NH3-mediated hydrolytic cleavage of the Si–H bond of Si(OH)3-H in water (3 further explicit waters, etchant at 1 mol/L, associative path) was studied in LC-ωPBE-D3(BJ)/SMD//B3LYP-D4 (remark: this method missed its lab check; the change with temperature is unreliable), where its log10 of the Eyring rate per bond in s⁻¹ (80 °C, 1 mol/L of etchant) equals -0.3.
Within LC-ωPBE-D3(BJ)/SMD//B3LYP-D4, hydrolysis of the Al–N bond in the AlN cluster model Al(OH)F(H2O)-NHAl(OH)2(H2O) by H2O in aqueous solution (3 further explicit waters, in pure water, hydrolysis) (remark: this method missed its lab check; the change with temperature is unreliable; the metal has fewer neighbors than in many solids, so may react far more easily than its film; the metal may hold too few waters; ωB97M-V's barriers on metals are below measured ones; forms with a further bridge, which can be much lower, were left out) is found to have a log10 of the Eyring rate per bond in s⁻¹ (80 °C, in pure water) of 4.5 and a log10 of the Eyring rate per bond in s⁻¹ (160 °C, in pure water) of 4.8.
Cd-Te bond breaking by HF(aq) in CdTe modeled as a Cd(OH)(H2O)2-TeH cluster (3 further explicit waters, etchant at 1 mol/L, a path on which the metal first binds the new group) was studied in r2SCAN-D4/SMD//B3LYP-D4 (remark: this method missed its lab check; the change with temperature is unreliable; the metal has fewer neighbors than in many solids, so may react far more easily than its film; the metal may hold too few waters; ωB97M-V's barriers on metals are below measured ones), where its log10 of the Eyring rate per bond in s⁻¹ (80 °C, 1 mol/L of etchant) equals 2.6.
Al-Sb bond oxidation in an aqueous medium with Br2 as the oxidizing agent (AlSb represented by an AlCl2(H2O)-SbH2 cluster) (3 further explicit waters, etchant at 1 mol/L, one-step oxidation) was studied in ωB97M-V/C-PCM//B3LYP-D4 (remark: this method missed its lab check; the change with temperature is unreliable; rough, as its top isn't a saddle; the metal has fewer neighbors than in many solids, so may react far more easily than its film; the metal may hold too few waters; ωB97M-V's barriers on metals are below measured ones), where its log10 of the Eyring rate per bond in s⁻¹ (80 °C, 1 mol/L of etchant) equals 11.9.
the aqueous cleavage of the Sn-N bond of Sn(OH)3-NHSn(OH)3 (a cluster model of the oxidised surface of a nitride of Sn) by HCl (3 further explicit waters, etchant at 1 mol/L, its parts already together, a path on which the metal first binds the new group) was studied in PBE0-D3(BJ)/SMD//B3LYP-D4 (remark: this method missed its lab check; the change with temperature is unreliable; the metal has fewer neighbors than in many solids, so may react far more easily than its film; the metal may hold too few waters; ωB97M-V's barriers on metals are below measured ones; forms with a further bridge, which can be much lower, were left out), where its log10 of the Eyring rate per bond in s⁻¹ (80 °C, 1 mol/L of preassociated etchant) equals 3.1.
aqueous Ti–N bond cleavage by H2O2 (O–O bond intact) in the Ti(OH)3-NHTi(OH)3 cluster model of an oxidized titanium nitride surface (3 further explicit waters, etchant at 1 mol/L, a path on which the metal first binds the new group) was studied in r2SCAN-D4/SMD//B3LYP-D4 (remark: this method missed its lab check; the change with temperature is unreliable; the metal has fewer neighbors than in many solids, so may react far more easily than its film; the metal may hold too few waters; ωB97M-V's barriers on metals are below measured ones; forms with a further bridge, which can be much lower, were left out), where its log10 of the Eyring rate per bond in s⁻¹ (80 °C, 1 mol/L of etchant) equals 8.7.
hydrolysis of the Al–O bond in the Al2O3 cluster model AlCl2(H2O)-OAl(OH)2(H2O) by H2O in aqueous solution (3 further explicit waters, in pure water, hydrolysis) was studied in r2SCAN-D4/SMD//B3LYP-D4 (remark: this method missed its lab check; the change with temperature is unreliable; the metal has fewer neighbors than in many solids, so may react far more easily than its film; the metal may hold too few waters; ωB97M-V's barriers on metals are below measured ones; forms with a further bridge, which can be much lower, were left out), where its log10 of the Eyring rate per bond in s⁻¹ (80 °C, in pure water) equals 5.9 and its log10 of the Eyring rate per bond in s⁻¹ (160 °C, in pure water) equals 7.2.
Within ωB97M-V/C-PCM//B3LYP-D4, the cleavage of the Si–O bond in Si(OH)F2-OH by aqueous H2PO4⁻ (3 further explicit waters, etchant at 1 mol/L, associative path) (remark: this method missed its lab check; the change with temperature is unreliable) is found to have a log10 of the Eyring rate per bond in s⁻¹ (80 °C, 1 mol/L of etchant) of 6.2 and a log10 of the Eyring rate per bond in s⁻¹ (160 °C, 1 mol/L of etchant) of 7.1.
Within DLPNO-CCSD(T)/CBS//B3LYP-D4 plus ωB97M-V/SMD solvation, the reaction of GeF3-H with F⁻ in water that breaks the Ge–H bond (3 further explicit waters, etchant at 1 mol/L, associative path) (remark: this method missed its lab check; ωB97M-V's barriers for Ge and SiGe are far above those from measured etch rates) is found to have a log10 of the Eyring rate per bond in s⁻¹ (25 °C, 1 mol/L of etchant) of -7.3.
the aqueous cleavage of the B-O bond of [B(OH)F2-OSiH3]⁻ (a cluster model of borosilicate glass) by HF with H3O⁺ (3 further explicit waters, etchant at 1 mol/L, its parts already together, dissociative path) was studied in PBE0-D3(BJ)/SMD//B3LYP-D4 (remark: this method missed its lab check; the change with temperature is unreliable), where its log10 of the Eyring rate per bond in s⁻¹ (80 °C, 1 mol/L of preassociated etchant) equals 4.8.
Within PBE0-D3(BJ)/SMD//B3LYP-D4, the aqueous cleavage of the Si-O bond of SiF-O at a corner of the cube Si8O12, whose other corners bear H (a cluster model of SiO2) by water (helped by H3PO4) (3 further explicit waters, etchant at 1 mol/L, associative path) (remark: this method missed its lab check; the change with temperature is unreliable) is found to have a log10 of the Eyring rate per bond in s⁻¹ (80 °C, 1 mol/L of etchant) of 0.4 and a log10 of the Eyring rate per bond in s⁻¹ (160 °C, 1 mol/L of etchant) of 0.6.
Within r2SCAN-D4/SMD//B3LYP-D4, Si–Si oxidation by ClO⁻(aq) in silicon modeled as the SiHF2-SiH3 cluster (3 further explicit waters, etchant at 1 mol/L, multistep oxidation) (remark: this method missed its lab check; the change with temperature is unreliable; another path, with a much lower barrier, may be taken instead; a deeper minimum may come first, from which it would be higher; rough, as its top isn't a saddle; only the oxidant's O transfer was searched, and its Cl transfer may be much faster) is found to have a log10 of the Eyring rate per bond in s⁻¹ (80 °C, 1 mol/L of etchant) of 6.5.
the aqueous cleavage of the Si-Sb bond of SiH2(OH)-SbH2 (a cluster model of antimony-doped silicon) by water (helped by H3PO4) (3 further explicit waters, etchant at 1 mol/L, direct path with no adduct) was studied in r2SCAN-D4/SMD//B3LYP-D4 (remark: this method missed its lab check; the change with temperature is unreliable), where its log10 of the Eyring rate per bond in s⁻¹ (80 °C, 1 mol/L of etchant) equals 1.2 and its log10 of the Eyring rate per bond in s⁻¹ (160 °C, 1 mol/L of etchant) equals 1.4.
Within r2SCAN-D4/SMD//B3LYP-D4, Si–Si bond scission in SiF3-SiF3 (Si cluster model) by aqueous OH⁻ (3 further explicit waters, etchant at 1 mol/L, associative path) (remark: this method missed its lab check; the change with temperature is unreliable) is found to have a log10 of the Eyring rate per bond in s⁻¹ (80 °C, 1 mol/L of etchant) of 5.6.
water-induced Si-C bond scission in the Si(OH)3-CH2Si(OH)3 cluster model of SiC or SiCO in aqueous solution (3 further explicit waters, in pure water, associative path) was studied in ωB97M-V/C-PCM//B3LYP-D4 (remark: this method missed its lab check; the change with temperature is unreliable), where its log10 of the Eyring rate per bond in s⁻¹ (80 °C, in pure water) equals -14.9 and its log10 of the Eyring rate per bond in s⁻¹ (160 °C, in pure water) equals -11.6.
the aqueous cleavage of the Si-O bond of Si(CH2SiH3)(OH)2-OSiH3 (a cluster model of a low-k film or a silane's monolayer) by HF2⁻ (3 further explicit waters, etchant at 1 mol/L, associative path) was studied in ωB97M-V/C-PCM//B3LYP-D4 (remark: this method missed its lab check; the change with temperature is unreliable), where its log10 of the Eyring rate per bond in s⁻¹ (80 °C, 1 mol/L of etchant) equals 2.7.